First-principles data

amorphous InGaZnO4, O atom (bonded to 1 In, 1 Ga and 1 Zn; 2.85 Å from the defect) at an O vacancy holding one H (charge +1; as H on metal; the missing O was bonded to 1 In, 1 Ga and 1 Zn; nearest metals Zn at 1.9 Å, Ga at 2.0 Å, In at 2.2 Å, Ga at 2.6 Å and Ga at 2.9 Å)
functional: r2SCAN meta-GGA
remark: such values missed their lab check; a learned potential made the glass
¹⁷O quadrupole coupling constant (C_Q): 5.15 MHz
electric field gradient asymmetry parameter: 0.09